Simulation summary

* gaseous ScHCl2: PBE0-D3(BJ) Sc-H distance (centre to ligand) 1.794 Å, Sc-Cl distance (centre to ligand) 2.278 Å, intrinsic atomic orbital charge on the central Sc 1.31 e, Bader charge on the central Sc 1.97 e
* gaseous ScH3: PBE0-D3(BJ) Sc-H distance (centre to ligand) 1.817 Å, intrinsic atomic orbital charge on the central Sc 1.31 e, Bader charge on the central Sc 1.91 e